Simulation summary

Calculations on BaTe2 (I4/mcm) with r2SCAN+rVV10 yield a theoretical density of 5.63 g cm⁻³ and a cohesive energy of the solid of 3.84 eV per atom.